Crystal & Case & Method & Remark & Sole stable charge state within the Si$_{0.75}$Ge$_{0.25}$ band gap [e] \\
\hline
a Si dangling bond (backed by three O) with added O near the interface of SiO2 on Si0.75Ge0.25(001) strained to Si & 3.6 Å into the amorphous SiO2 from interface 2 & HSE06 & one site in one model; shallow levels aren't counted; a lower structure may be missing; the passivant also bonds to other atoms & -1 \\